crystal; symmetry; case; functional; result
SnGe3Si6; I-4m2; neutral Ge interstitial, 30-atom cell; GFN1-xTB (tight binding); theoretical gap between filled and empty levels 0.000 eV
In₃Ga₃As₄Sb₂; Pmm2; neutral Sb-on-Ga antisite (site 3 of 3), 24-atom supercell; HSE06 hybrid DFT; theoretical gap between filled and empty levels 0.000 eV
AgIn₅Te₈ (silver indium telluride); P4̄2m; Sb replacing Te (next to 1 Ag and 2 In), 1/16 substitution; DFT (PBEsol); theoretical gap between filled and empty levels 0.000 eV
In4AlP2As3; Imm2; -; DFT-LDA; theoretical gap between filled and empty levels 0.130 eV
InSb₂O₄Br; P4/mmm; neutral O monovacancy, 32-atom supercell; HSE06 hybrid DFT; theoretical gap between filled and empty levels 1.008 eV
Ga₅AlAsSb₅; P3m1; Ge replacing Ga (site 2 of 5), 1/15 substitution; HSE06 hybrid DFT; theoretical gap between filled and empty levels 0.000 eV
MgCuVO₄ (magnesium copper vanadium oxide); Cmcm; P replacing O (4-fold site), 1/16 substitution; r2SCAN+rVV10; theoretical gap between filled and empty levels 0.212 eV
Mg₆MnO₈ (magnesium manganese oxide); Fm3̄m; neutral O monovacancy (5-fold site), 30-atom supercell; r2SCAN meta-GGA; theoretical gap between filled and empty levels 0.658 eV
GaAl₆N₃P₄; R3m; neutral Ga-on-Al antisite (site 5 of 6), 42-atom supercell; HSE06 hybrid DFT; theoretical gap between filled and empty levels 0.118 eV
Sr₂SnO₄ (strontium tin oxide); P4₂/ncm; Re replacing Sn, 1/4 substitution; HSE06 hybrid DFT; "theoretical gap between filled and empty levels 2.307 eV; net spin moment of the cell 3 μB; largest spin moment on one atom 1.725 μB"
Pb₃SnS₄ (lead tin sulfide); P1̄; neutral S monovacancy (next to 4 Pb and 2 Sn), 32-atom supercell; r2SCAN+SOC; theoretical gap between filled and empty levels 0.089 eV
Pd₅SnSe₂ (palladium tin selenide); -; Ni replacing Pd (10-fold site) in a sheet, 1/20 substitution; HSE06 hybrid DFT; theoretical gap between filled and empty levels 0.000 eV
hexagonal GaTe; P6₃/mmc; Be replacing Ga, 1/16 substitution; HSE06+D3(BJ); theoretical gap between filled and empty levels 0.000 eV
Ta₂O₅ (tantalum oxide); Cmmm; Ru replacing Ta, 1/8 substitution; PBEsol+U; theoretical gap between filled and empty levels 0.116 eV
Ag₂GaBO₄; I4̄; Ni replacing Ag (site 2 of 2), x_Ni = 12.5%; HSE06 hybrid DFT; "theoretical gap between filled and empty levels 1.010 eV; net spin moment of the cell 1 μB; largest spin moment on one atom 1.011 μB"
Bi2Si3O9; P63/m; K substituting for Bi, 1 in 4; CAM-B3LYP; theoretical gap between filled and empty levels 5.163 eV